Calculated properties

We ran r2SCAN+U on strontium vanadium tungsten oxide (Sr2VWO6) (C2/m) and found that its nearest neighbours (W–O) is 1.91 Å, its nearest neighbours (V–O) is 1.97 Å and its nearest neighbours (Sr–O) is 2.63 Å. When lanthanum yttrium oxide (La3Y13O24) (C2) is calculated with DFT (r2SCAN), the nearest neighbours (Y–O) is 2.24 Å and the nearest neighbours (La–O) is 2.35 Å. We ran DFT (r2SCAN) on yttrium silver oxide (YAgO2) (R-3m) and found that its nearest neighbours (Ag–O) is 2.06 Å and its nearest neighbours (Y–O) is 2.28 Å. When erbium chromium oxide (ErCrO4) (I4122) is calculated with r2SCAN+U, the nearest neighbours (Cr–O) is 1.69 Å and the nearest neighbours (Er–O) is 2.27 Å. When Zn(OH)F (zinc hydroxide fluoride) (Pnma) is calculated with DFT (r2SCAN), the nearest neighbours (O–H) is 0.97 Å, the nearest neighbours (H–F) is 1.89 Å and the nearest neighbours (Zn–O) is 2.03 Å. We ran DFT (r2SCAN) on LiAg3O2 (Ibam) and found that its nearest neighbours (Li–O) is 2.02 Å and its nearest neighbours (Ag–O) is 2.13 Å. When BiAsSe3 (P21/m) is calculated with r2SCAN+rVV10, the nearest neighbours (As–Se) is 2.45 Å and the nearest neighbours (Bi–Se) is 2.75 Å. We ran DFT (r2SCAN) on scandium tungsten nitride (ScWN3) (P21/m) and found that its nearest neighbours (W–N) is 1.79 Å and its nearest neighbours (Sc–N) is 2.11 Å.